DFT results

[r²SCAN] BiCu2O4 (I41/a), (211) surface, ending in O over Cu: work function Φ = 5.63 eV
[HSE06] alpha-quartz GeO2 (P3121), Si_Ge-V_Ge (remark: Si_Ge–v_Ge(0) has rearranged away from the named sites; the host may rearrange around Si_Ge–v_Ge(0); Si_Ge–v_Ge can rearrange into a lower defect; shallow levels aren't counted): maximum stable defect charge q = 0 e
[r2SCAN with HSE06 band edges] Pb2ZrTiO6 (lead zirconium titanium oxide) (R3m), F_O defect, site 9b at 0.17 0.83 0.29 (remark: further charges may be stable): number of singly occupied orbitals in the +1 charge state = 0.00, number of singly occupied orbitals in the 0 charge state = 1
[r²SCAN] KTb2CuS4 (Cmcm), (001) surface, ending in S over Tb and, on the other side, ending in KCuS over S: mean specific surface energy = 0.55 J m-2, E − E_VBM of occupied surface states = 0.16 eV, tensile surface stress averaged over both faces and all in-plane directions = 0.0 N/m
[HSE06] Na4Fe2O5 (sodium iron oxide) (P21/c), (1 0 -2) facet, terminated by O over Na2FeO, from the bulk band edges: VBM depth below vacuum = 5.14 eV
[r2SCAN with HSE06 band edges] Sr3GeO5 (P4/ncc), Eu_Sr defect, site 8f at 0.06 0.94 0.25, in the growth that favours it most: formation energy (EF = Eg/2) = 0.07 eV
[r2SCAN with HSE06 band edges] clinopyroxene CaMgGe2O6, N_O defect, site 8f at 0.14 0.03 0.01, in the growth that favours it most: formation energy (EF = Eg/2) = 2.30 eV
[r2SCAN+rVV10] Ac2SnI2 (R-3m): energy above the convex hull = 0.0 meV/atom, cohesive energy of the solid = 4.22 eV atom⁻¹, ρ_calc = 6.23 g/cm^3, formation energy E_f calculated with spin–orbit coupling (SOC) = -1.401 eV atom⁻¹